Computed values

HISS run on HfZrBi(1 1 0) surface (I4mm), 7.9 Å slab finished: work function = 3.8 eV